First-principles data

substrate-free ZrO2 film 8 cation layers thick, cut parallel to the (011) plane of the antipolar Pbca crystal, Miller indices referred to a 10.1 × 5.3 × 5.1 Å cell, 3 H2O adsorbed per 74 Å² surface cell on each side | one-shot HSE06 on r2SCAN+rVV10 orbitals and geometries (remark: not checked against measurements) | formation energy relative to monoclinic P21/c bulk and gas-phase H2O at 0 K: 190.7 meV per cation | parent-crystal ΔE vs. bulk monoclinic (P21/c): 54.5 meV per cation
a free-standing (010) film of 6 cation layers cut from non-polar orthorhombic (Pbcn) Hf0.5Zr0.5O2, indexed on a 4.9 × 5.7 × 5.2 Å cell, Hf and Zr in alternate planes, with 2 H2O taken up on each face per 26 Å² cell | LDA on r2SCAN+rVV10 geometries (remark: not checked against measurements; it may have no barrier to the lower form; only metastable) | formation energy relative to monoclinic P21/c bulk and gas-phase H2O at 0 K: 71.7 meV per cation
polar o-phase (Pca21) HfO2 (010) film with 6 layers of metal ions and vacuum on both sides, polarization along c, H2O adsorbed on both sides, 1 per side per 26 Å² surface cell | PBEsol on r2SCAN+rVV10 geometries (remark: not checked against measurements) | formation energy relative to monoclinic P21/c bulk and gas-phase H2O at 0 K: 264.8 meV per cation | parent-crystal ΔE vs. bulk monoclinic (P21/c): 60.0 meV per cation